{"compound": "TaCa2Na3O6(001) surface", "space_group": "No. 70", "system": "14.6 Å thick", "method": "optB88-vdW", "E_vac − E_VBM [eV]": 3.89}